First-principles data

UCo [I213] by r²SCAN, Reuss's bound at 300 K => Reuss bulk modulus KR at 300 K (r2SCAN) 204.5 GPa
LiC6 [P6/mmm] by r²SCAN+rVV10, Reuss's bound at 300 K => Reuss bulk modulus KR at 300 K (r2SCAN) 61.9 GPa
Cd4Mn5SbTe8 [I-4m2] by r²SCAN+rVV10, Reuss's bound at 300 K => Reuss bulk modulus KR at 300 K (r2SCAN) 41.5 GPa
Eu2Cu9In8 [R-3m] by r²SCAN, Reuss's bound at 300 K => Reuss bulk modulus KR at 300 K (r2SCAN) 78.3 GPa
Ta4Ru2C [Fd-3m] by r²SCAN, Reuss's bound at 300 K => Reuss bulk modulus KR at 300 K (r2SCAN) 263.9 GPa
Ca2MgIrO6 [P21/c] by r²SCAN, Reuss's bound at 300 K => Reuss bulk modulus KR at 300 K (r2SCAN) 140.3 GPa
Fe4Al3 [I4/mmm] by r²SCAN, Reuss's bound at 300 K => Reuss bulk modulus KR at 300 K (r2SCAN) 131.7 GPa
behierite (TaBO4) by r²SCAN, Reuss's bound at 300 K => Reuss bulk modulus KR at 300 K (r2SCAN) 284.4 GPa